r²SCAN+rVV10 run on Ru(0001)-supported Rh3 cluster, energetically preferred flat adsorption geometry finished: shortest Rh-Rh distance within the cluster = 2.61 Å, shortest distance to a surface Ru atom = 2.51 Å, net Bader charge on the cluster = -0.34 e, net Hirshfeld spin moment on the cluster = 2.1 μB, adhesion energy against the free cluster frozen in this shape (positive if bound) = 10.42 eV